{"formula": "Zn₃CdSSe₂Te", "sg": "Cm", "xc": "LDA", "remark": "doubtful: it includes the strain energy of another functional's geometry", "mixing enthalpy with respect to Cm Zn₄SSe₂Te and Cm Cd₄SSe₂Te [meV/atom]": 9.263}